DFT (PBEsol) predicts that a Mg-vacancy complex in Mo (at the energy minimum of the migration path) (remark: a rival form or path lies close; this method missed its lab check) has a lowest principal elastic dipole moment (positive sign: defect expands the lattice) of -10.6 eV, a P2, elastic dipole tensor eigenvalue with P1 ≤ P2 ≤ P3 (positive for expansion) of -6.4 eV and a largest principal value of the elastic dipole tensor (positive for lattice expansion) of -6.4 eV.
DFT (PBEsol) gives the Ni interstitial in β-Ga2O3 (at the energy minimum of the migration path) (remark: a rival form or path lies close; the supercell may bias an open shell's anisotropy; not checked against measurements) a lowest eigenvalue of the elastic dipole tensor in charge state +2, with the Fermi level at the VBM (positive for lattice expansion) of 10.6 eV, an intermediate principal value of the elastic dipole tensor (positive = expansive) for charge state +2, Fermi level at the VBM of 17.1 eV and a maximum eigenvalue of the elastic dipole tensor Pij for q = +2 and EF = E_VBM (positive = expansive) of 17.8 eV.
HSE06 hybrid DFT gives N on O's site next to a vacancy of Y in cubic Y2O3 (Ia-3) (in its lowest form at each charge) (remark: the supercell may bias an open shell's anisotropy; not checked against measurements) a lowest eigenvalue of the elastic dipole tensor in charge state 0 (positive for lattice expansion) of -3.3 eV, a P2 (q = 0), elastic dipole tensor eigenvalue with P1 ≤ P2 ≤ P3 (positive for expansion) of 7.8 eV and a largest eigenvalue of the defect force-dipole tensor at charge 0 (positive when the defect expands the lattice) of 8.9 eV.
RPBE gives Sn on the Co site in B20 CoSi (P213, no. 198) (remark: not checked against measurements) a lowest principal elastic dipole moment (positive sign: defect expands the lattice) of 19.5 eV, a P2, elastic dipole tensor eigenvalue with P1 ≤ P2 ≤ P3 (positive for expansion) of 19.5 eV and a largest principal value of the elastic dipole tensor (positive for lattice expansion) of 24.0 eV.
HSE06 hybrid DFT predicts that the As interstitial in hafnon (HfSiO4) (at the energy minimum of the migration path) (remark: a rival form or path lies close; not checked against measurements) has a lowest eigenvalue of the elastic dipole tensor in charge state -1, with the Fermi level at the VBM (positive for lattice expansion) of 10.2 eV, an intermediate principal value of the elastic dipole tensor (positive = expansive) for charge state -1, Fermi level at the VBM of 26.4 eV and a maximum eigenvalue of the elastic dipole tensor Pij for q = -1 and EF = E_VBM (positive = expansive) of 42.7 eV.
r2SCAN meta-GGA predicts that vanadium (V, which isn't a vacancy) on Hf's site in monoclinic HfO2 (P21/c) (in its lowest form at each charge) (remark: the supercell may bias an open shell's anisotropy; not checked against measurements) has a lowest eigenvalue of the elastic dipole tensor in charge state 0 (positive for lattice expansion) of -10.6 eV, a P2 (q = 0), elastic dipole tensor eigenvalue with P1 ≤ P2 ≤ P3 (positive for expansion) of -7.6 eV and a largest eigenvalue of the defect force-dipole tensor at charge 0 (positive when the defect expands the lattice) of -5.3 eV.
DFT (PBEsol) predicts that the O interstitial in hexagonal close-packed Ti (at the energy minimum of the migration path) (remark: this method missed its lab check) has a lowest principal elastic dipole moment (positive sign: defect expands the lattice) of 2.4 eV, a P2, elastic dipole tensor eigenvalue with P1 ≤ P2 ≤ P3 (positive for expansion) of 2.4 eV and a largest principal value of the elastic dipole tensor (positive for lattice expansion) of 4.1 eV.
HSE06 hybrid DFT predicts that the Ni interstitial in GaN (ground-state configuration in each charge state) (remark: not checked against measurements) has a lowest eigenvalue of the elastic dipole tensor in charge state 0 (positive for lattice expansion) of 14.6 eV, a P2 (q = 0), elastic dipole tensor eigenvalue with P1 ≤ P2 ≤ P3 (positive for expansion) of 14.9 eV and a largest eigenvalue of the defect force-dipole tensor at charge 0 (positive when the defect expands the lattice) of 18.6 eV.
DFT (PBEsol) gives the Mg interstitial in anatase (TiO2) (at the energy minimum of the migration path) (remark: not checked against measurements) a lowest eigenvalue of the elastic dipole tensor in charge state +2, with the Fermi level at the VBM (positive for lattice expansion) of 6.1 eV, an intermediate principal value of the elastic dipole tensor (positive = expansive) for charge state +2, Fermi level at the VBM of 9.2 eV and a maximum eigenvalue of the elastic dipole tensor Pij for q = +2 and EF = E_VBM (positive = expansive) of 17.8 eV.
r2SCAN meta-GGA predicts that Re on Ta's site in theta-TaN (P-6m2) (remark: not checked against measurements) has a lowest principal elastic dipole moment (positive sign: defect expands the lattice) of -6.2 eV, a P2, elastic dipole tensor eigenvalue with P1 ≤ P2 ≤ P3 (positive for expansion) of -4.4 eV and a largest principal value of the elastic dipole tensor (positive for lattice expansion) of -4.4 eV.
DD-r2SCAN gives the complex formed by the H interstitial and C on the N site in beta-Si3N4 (P63/m, no. 176) (ground-state configuration in each charge state) (remark: the pair may not be bound; not checked against measurements) a lowest eigenvalue of the elastic dipole tensor in charge state +2, with the Fermi level at the VBM (positive for lattice expansion) of -10.3 eV, an intermediate principal value of the elastic dipole tensor (positive = expansive) for charge state +2, Fermi level at the VBM of 14.6 eV and a maximum eigenvalue of the elastic dipole tensor Pij for q = +2 and EF = E_VBM (positive = expansive) of 14.6 eV.
HSE06 hybrid DFT predicts that Be on C's site in 4H-SiC (P63mc) (in its lowest form at each charge) (remark: the same atoms are lower as another defect; not checked against measurements) has a lowest eigenvalue of the elastic dipole tensor in charge state -2, with the Fermi level at the VBM (positive for lattice expansion) of 13.1 eV, an intermediate principal value of the elastic dipole tensor (positive = expansive) for charge state -2, Fermi level at the VBM of 13.1 eV and a maximum eigenvalue of the elastic dipole tensor Pij for q = -2 and EF = E_VBM (positive = expansive) of 20.8 eV.
r2SCAN meta-GGA gives W on the Al site in theta-CuAl2 (I4/mcm, no. 140) (remark: not checked against measurements) a lowest principal elastic dipole moment (positive sign: defect expands the lattice) of -3.4 eV, a P2, elastic dipole tensor eigenvalue with P1 ≤ P2 ≤ P3 (positive for expansion) of -1.7 eV and a largest principal value of the elastic dipole tensor (positive for lattice expansion) of -0.5 eV.
HSE06 hybrid DFT gives Ga on the Si site in alpha-quartz SiO2 (P3221, no. 154) (ground-state configuration in each charge state) (remark: not checked against measurements) a lowest eigenvalue of the elastic dipole tensor in charge state -1, with the Fermi level at the VBM (positive for lattice expansion) of 0.2 eV, an intermediate principal value of the elastic dipole tensor (positive = expansive) for charge state -1, Fermi level at the VBM of 1.1 eV and a maximum eigenvalue of the elastic dipole tensor Pij for q = -1 and EF = E_VBM (positive = expansive) of 4.7 eV.
r2SCAN meta-GGA predicts that the complex formed by the H interstitial and Mg on the Hf site in monoclinic HfZrO4 (Pc, no. 7) (atomically ordered alloy, global-minimum geometry for each charge state q) (remark: the pair may not be bound; not checked against measurements) has a lowest eigenvalue of the elastic dipole tensor in charge state -3, with the Fermi level at the VBM (positive for lattice expansion) of -0.7 eV, an intermediate principal value of the elastic dipole tensor (positive = expansive) for charge state -3, Fermi level at the VBM of 12.0 eV and a maximum eigenvalue of the elastic dipole tensor Pij for q = -3 and EF = E_VBM (positive = expansive) of 15.4 eV.
RPBE predicts that a Mn-vacancy complex in cubic Ta (Im-3m, no. 229) (at the energy minimum of the migration path) (remark: the same calculation in PBEsol missed its lab check) has a lowest principal elastic dipole moment (positive sign: defect expands the lattice) of -19.1 eV, a P2, elastic dipole tensor eigenvalue with P1 ≤ P2 ≤ P3 (positive for expansion) of -18.6 eV and a largest principal value of the elastic dipole tensor (positive for lattice expansion) of -18.6 eV.
HSEsol gives the complex formed by N on the O site and N on the O site in ZnO (ground-state configuration in each charge state) (remark: not checked against measurements) a lowest eigenvalue of the elastic dipole tensor in charge state -1, with the Fermi level at the VBM (positive for lattice expansion) of -2.1 eV, an intermediate principal value of the elastic dipole tensor (positive = expansive) for charge state -1, Fermi level at the VBM of 1.5 eV and a maximum eigenvalue of the elastic dipole tensor Pij for q = -1 and EF = E_VBM (positive = expansive) of 2.6 eV.
DFT (PBEsol) predicts that a Si-vacancy complex in Ag (at the energy minimum of the migration path) (remark: a rival form or path lies close; this method missed its lab check) has a lowest principal elastic dipole moment (positive sign: defect expands the lattice) of -7.0 eV, a P2, elastic dipole tensor eigenvalue with P1 ≤ P2 ≤ P3 (positive for expansion) of -5.8 eV and a largest principal value of the elastic dipole tensor (positive for lattice expansion) of -5.4 eV.
DFT (PBEsol) predicts that the complex formed by a Ga vacancy defect and Ti on the Ga site in GaAs (at the energy minimum of the migration path) (remark: a rival form or path lies close; the same calculation in r2SCAN missed its lab check) has a lowest eigenvalue of the elastic dipole tensor in charge state -2, with the Fermi level at the VBM (positive for lattice expansion) of -8.0 eV, an intermediate principal value of the elastic dipole tensor (positive = expansive) for charge state -2, Fermi level at the VBM of -6.5 eV and a maximum eigenvalue of the elastic dipole tensor Pij for q = -2 and EF = E_VBM (positive = expansive) of -5.9 eV.
HSE06 hybrid DFT gives the complex formed by Si on the Al site and Si on the Al site in AlN (ground-state configuration in each charge state) (remark: not checked against measurements) a lowest eigenvalue of the elastic dipole tensor in charge state 0 (positive for lattice expansion) of -4.7 eV, a P2 (q = 0), elastic dipole tensor eigenvalue with P1 ≤ P2 ≤ P3 (positive for expansion) of -0.7 eV and a largest eigenvalue of the defect force-dipole tensor at charge 0 (positive when the defect expands the lattice) of 7.5 eV.
r2SCAN meta-GGA gives the complex formed by the H interstitial and the H interstitial in theta-Al2O3 (ground-state configuration in each charge state) (remark: the pair may not be bound; not checked against measurements) a lowest eigenvalue of the elastic dipole tensor in charge state +2, with the Fermi level at the VBM (positive for lattice expansion) of -0.6 eV, an intermediate principal value of the elastic dipole tensor (positive = expansive) for charge state +2, Fermi level at the VBM of 7.9 eV and a maximum eigenvalue of the elastic dipole tensor Pij for q = +2 and EF = E_VBM (positive = expansive) of 12.4 eV.
RPBE predicts that the N interstitial in Ru (at the energy minimum of the migration path) (remark: a rival form or path lies close; the same calculation in PBEsol missed its lab check) has a lowest principal elastic dipole moment (positive sign: defect expands the lattice) of 14.9 eV, a P2, elastic dipole tensor eigenvalue with P1 ≤ P2 ≤ P3 (positive for expansion) of 14.9 eV and a largest principal value of the elastic dipole tensor (positive for lattice expansion) of 15.8 eV.
DFT (PBEsol) predicts that N on the Si site in alpha-MoSi2 (I4/mmm, no. 139) (remark: not checked against measurements) has a lowest principal elastic dipole moment (positive sign: defect expands the lattice) of -9.9 eV, a P2, elastic dipole tensor eigenvalue with P1 ≤ P2 ≤ P3 (positive for expansion) of -9.9 eV and a largest principal value of the elastic dipole tensor (positive for lattice expansion) of 11.7 eV.
HSE06 hybrid DFT predicts that the Mn interstitial in CuAu-type InGaAs2 (ordered alloy, lowest-energy configuration along the migration path) (remark: not checked against measurements) has a lowest eigenvalue of the elastic dipole tensor in charge state +2, with the Fermi level at the VBM (positive for lattice expansion) of 5.3 eV, an intermediate principal value of the elastic dipole tensor (positive = expansive) for charge state +2, Fermi level at the VBM of 9.7 eV and a maximum eigenvalue of the elastic dipole tensor Pij for q = +2 and EF = E_VBM (positive = expansive) of 9.7 eV.
r2SCAN meta-GGA gives the complex formed by Ga on a lattice site and Ga on a lattice site in Si (ground-state configuration in each charge state) a lowest eigenvalue of the elastic dipole tensor in charge state -1, with the Fermi level at the VBM (positive for lattice expansion) of -1.1 eV, an intermediate principal value of the elastic dipole tensor (positive = expansive) for charge state -1, Fermi level at the VBM of 6.1 eV and a maximum eigenvalue of the elastic dipole tensor Pij for q = -1 and EF = E_VBM (positive = expansive) of 6.1 eV.
HSE06 hybrid DFT predicts that Cu on Si's site in Si2N2O (Cmc21) (in its lowest form at each charge) (remark: not checked against measurements) has a lowest eigenvalue of the elastic dipole tensor in charge state -3, with the Fermi level at the VBM (positive for lattice expansion) of 10.7 eV, an intermediate principal value of the elastic dipole tensor (positive = expansive) for charge state -3, Fermi level at the VBM of 16.4 eV and a maximum eigenvalue of the elastic dipole tensor Pij for q = -3 and EF = E_VBM (positive = expansive) of 20.4 eV.
HSE06 hybrid DFT gives the Mn interstitial in rutile GeO2 (at the energy minimum of the migration path) (remark: the supercell may bias an open shell's anisotropy; not checked against measurements) a lowest eigenvalue of the elastic dipole tensor in charge state +3, with the Fermi level at the VBM (positive for lattice expansion) of 13.7 eV, an intermediate principal value of the elastic dipole tensor (positive = expansive) for charge state +3, Fermi level at the VBM of 29.0 eV and a maximum eigenvalue of the elastic dipole tensor Pij for q = +3 and EF = E_VBM (positive = expansive) of 38.5 eV.
r2SCAN meta-GGA gives the H interstitial in zircon (ZrSiO4) (ground-state configuration in each charge state) (remark: not checked against measurements) a lowest eigenvalue of the elastic dipole tensor in charge state -1, with the Fermi level at the VBM (positive for lattice expansion) of -2.7 eV, an intermediate principal value of the elastic dipole tensor (positive = expansive) for charge state -1, Fermi level at the VBM of 4.2 eV and a maximum eigenvalue of the elastic dipole tensor Pij for q = -1 and EF = E_VBM (positive = expansive) of 13.5 eV.
HSE06 hybrid DFT gives Fe on In's site in bixbyite In2O3 (Ia-3) (in its lowest form at each charge) (remark: the supercell may bias an open shell's anisotropy; not checked against measurements) a lowest eigenvalue of the elastic dipole tensor in charge state +1, with the Fermi level at the VBM (positive for lattice expansion) of -12.1 eV, an intermediate principal value of the elastic dipole tensor (positive = expansive) for charge state +1, Fermi level at the VBM of -8.2 eV and a maximum eigenvalue of the elastic dipole tensor Pij for q = +1 and EF = E_VBM (positive = expansive) of -4.3 eV.
DFT (PBEsol) gives Ge on Si's site next to a vacancy of Si in C54 TiSi2 (Fddd) (in the lowest form on its migration path) (remark: a rival form or path lies close; not checked against measurements) a lowest principal elastic dipole moment (positive sign: defect expands the lattice) of -0.1 eV, a P2, elastic dipole tensor eigenvalue with P1 ≤ P2 ≤ P3 (positive for expansion) of 0.5 eV and a largest principal value of the elastic dipole tensor (positive for lattice expansion) of 3.2 eV.
DFT (PBEsol) predicts that Mg on the Ni site in MnP-type NiSi (Pnma, no. 62) (remark: not checked against measurements) has a lowest principal elastic dipole moment (positive sign: defect expands the lattice) of 9.9 eV, a P2, elastic dipole tensor eigenvalue with P1 ≤ P2 ≤ P3 (positive for expansion) of 12.3 eV and a largest principal value of the elastic dipole tensor (positive for lattice expansion) of 12.3 eV.
r2SCAN meta-GGA predicts that Ir on the Ga site in monoclinic InGaZnO4 (P2/m, no. 10) (no cation disorder, lowest-energy defect geometry at each charge) (remark: the supercell may bias an open shell's anisotropy; not checked against measurements) has a lowest eigenvalue of the elastic dipole tensor in charge state 0 (positive for lattice expansion) of 4.1 eV, a P2 (q = 0), elastic dipole tensor eigenvalue with P1 ≤ P2 ≤ P3 (positive for expansion) of 6.2 eV and a largest eigenvalue of the defect force-dipole tensor at charge 0 (positive when the defect expands the lattice) of 10.2 eV.